Computed values

a HgSb4(001) slab (space group P2_1/c, monoclinic) (slab thickness = 19.1 Å) was studied in PBE, where its ⟨d_NN⟩ equals 2.843 angstrom, its slab thickness between the outermost nuclei equals 16.82 angstrom and its shortest interatomic distance equals 2.810 angstrom.
The (10-10) surface of VMoN2 (space group P63/mmc) (9.7 Å film) was studied in PBE, where its ⟨d_NN⟩ equals 2.059 angstrom, its slab thickness between the outermost nuclei equals 8.630 angstrom and its shortest interatomic distance equals 1.993 angstrom.
Within LDA, the (010) surface of Sb4Te3Se3 (space group Cm) (8.3 Å film) is found to have a ⟨d_NN⟩ of 2.679 angstrom, a slab thickness between the outermost nuclei of 11.79 angstrom and a shortest interatomic distance of 2.558 angstrom.
Within PBEsol, a NiCo2Si6(100) slab (space group Immm, orthorhombic) (slab thickness = 5.7 Å) is found to have a ⟨d_NN⟩ of 2.286 angstrom, a slab thickness between the outermost nuclei of 3.762 angstrom and a shortest interatomic distance of 2.274 angstrom.
Within PBE, an epsilon-FeSi-type NiSi(001) slab (slab thickness = 9.0 Å) is found to have a ⟨d_NN⟩ of 2.333 angstrom, a slab thickness between the outermost nuclei of 7.724 angstrom and a shortest interatomic distance of 2.281 angstrom.
Within PBEsol, a VTiO4(100) slab (space group Pmn2_1, orthorhombic) (slab thickness = 3.7 Å) is found to have a ⟨d_NN⟩ of 1.768 angstrom, a slab thickness between the outermost nuclei of 2.346 angstrom and a shortest interatomic distance of 1.746 angstrom.
a ZnCdSSe(010) slab (space group Pmc2_1, orthorhombic) (slab thickness = 14.1 Å) was studied in r2SCAN, where its ⟨d_NN⟩ equals 2.418 angstrom, its slab thickness between the outermost nuclei equals 12.08 angstrom and its shortest interatomic distance equals 2.341 angstrom.
A two-dimensional crystal of Pb3SnSe4 was studied in PBEsol, where its ⟨d_NN⟩ equals 2.770 angstrom, its distance between the outermost atomic planes equals 2.842 angstrom, its lattice constant a equals 8.616 angstrom, its b equals 8.629 angstrom, its avg. distance from Sn to its 5 NNs equals 2.981 angstrom and its avg. distance from Pb to its 5 NNs equals 2.998 angstrom.
Within PBEsol, the (11-20) surface of WMoN2 (space group P3m1) (5.8 Å film) is found to have a ⟨d_NN⟩ of 1.955 angstrom, a slab thickness between the outermost nuclei of 4.650 angstrom and a shortest interatomic distance of 1.916 angstrom.
a NiRuGe2(100) slab (space group P2_1, monoclinic) (slab thickness = 9.5 Å) was studied in PBE, where its ⟨d_NN⟩ equals 2.431 angstrom, its slab thickness between the outermost nuclei equals 8.149 angstrom and its shortest interatomic distance equals 2.377 angstrom.
Within PBEsol, the (10-10) surface of CoCu (space group P-3m1) (6.5 Å film) is found to have a ⟨d_NN⟩ of 2.410 angstrom, a slab thickness between the outermost nuclei of 4.874 angstrom and a shortest interatomic distance of 2.350 angstrom.
a Fe2O3(0001) slab (space group R-3c, rhombohedral) (slab thickness = 8.9 Å) was studied in PBE, where its ⟨d_NN⟩ equals 1.873 angstrom, its slab thickness between the outermost nuclei equals 7.866 angstrom and its shortest interatomic distance equals 1.812 angstrom.
The (10-10) surface of Pb3SeTe2 (space group P-3m1) (7.9 Å film) was studied in PBE, where its ⟨d_NN⟩ equals 2.999 angstrom, its slab thickness between the outermost nuclei equals 7.045 angstrom and its shortest interatomic distance equals 2.857 angstrom.
Within PBEsol, a HfZrSi2(010) slab (space group P2_1/m, monoclinic) (slab thickness = 7.5 Å) is found to have a ⟨d_NN⟩ of 2.532 angstrom, a slab thickness between the outermost nuclei of 5.774 angstrom and a shortest interatomic distance of 2.397 angstrom.
an Al2PSb(11-20) slab (space group P3m1, trigonal) (slab thickness = 10.2 Å) was studied in r2SCAN, where its ⟨d_NN⟩ equals 2.420 angstrom, its slab thickness between the outermost nuclei equals 9.168 angstrom and its shortest interatomic distance equals 2.302 angstrom.
Within PBEsol, an Al4AsSb3(010) slab (space group Cm, monoclinic) (slab thickness = 6.4 Å) is found to have a ⟨d_NN⟩ of 2.562 angstrom, a slab thickness between the outermost nuclei of 4.926 angstrom and a shortest interatomic distance of 2.437 angstrom.
Within PBE, the (11-20) surface of NiAs-type IrSn (space group P63/mmc) (6.1 Å film) is found to have a ⟨d_NN⟩ of 2.651 angstrom, a slab thickness between the outermost nuclei of 4.024 angstrom and a shortest interatomic distance of 2.636 angstrom.
The (11-20) surface of NiHg2CdPb2 (space group R-3m) (7.0 Å film) was studied in PBEsol, where its ⟨d_NN⟩ equals 2.677 angstrom, its slab thickness between the outermost nuclei equals 5.387 angstrom and its shortest interatomic distance equals 2.577 angstrom.
A two-dimensional crystal of PtSnSe4 (space group P2/m, monoclinic) (2-layer-thick film) was studied in PBE+D3(BJ), where its ⟨d_NN⟩ equals 2.561 angstrom, its distance between the outermost atomic planes equals 8.438 angstrom and its average interlayer distance d equals 5.413 angstrom.
The (0001) surface of WRh3 (space group P63/mmc) (10.8 Å film) was studied in PBEsol, where its ⟨d_NN⟩ equals 2.602 angstrom, its slab thickness between the outermost nuclei equals 8.644 angstrom and its shortest interatomic distance equals 2.582 angstrom.
Within PBEsol, a WP(11-20) slab (space group P-6m2, hexagonal) (slab thickness = 9.6 Å) is found to have a ⟨d_NN⟩ of 2.420 angstrom, a slab thickness between the outermost nuclei of 8.470 angstrom and a shortest interatomic distance of 2.364 angstrom.
Within PBE, an AuMg5(10-10) slab (space group R32, rhombohedral) (slab thickness = 4.6 Å) is found to have a ⟨d_NN⟩ of 2.798 angstrom, a slab thickness between the outermost nuclei of 3.968 angstrom and a shortest interatomic distance of 2.694 angstrom.
The (110) surface of zinc-blende CdTe (space group F-43m) (14.0 Å film) was studied in PBE, where its ⟨d_NN⟩ equals 2.828 angstrom, its slab thickness between the outermost nuclei equals 12.16 angstrom and its shortest interatomic distance equals 2.808 angstrom.
The (11-20) surface of Al4P2AsSb (space group R3m) (4.1 Å film) was studied in PBE, where its ⟨d_NN⟩ equals 2.383 angstrom, its slab thickness between the outermost nuclei equals 3.118 angstrom and its shortest interatomic distance equals 2.301 angstrom.